First-principles data

Within DFT-PBEsol, randomly placed Sn atoms on Si sites in TiSi2 [Fddd] (6.2 per 100 lattice sites, or 9% of the Si sites) is found to have a density of states at the Fermi level of 0.39 states/(eV atom). Within DFT-PBEsol, B atoms randomly occupying interstitial sites in tetragonal copper dialuminide [I4/mcm, no. 140] (6.2 defects per 100 lattice sites) (remark: the interstitials may not be on their most stable site) is found to have a density of states at the Fermi level of 0.29 states/(eV atom). Within r²SCAN on PBEsol geometries, randomly placed Nb atoms on Ru sites in Ru [P63/mmc] (3.1 per 100 lattice sites) is found to have a density of states at the Fermi level of 0.78 states/(eV atom).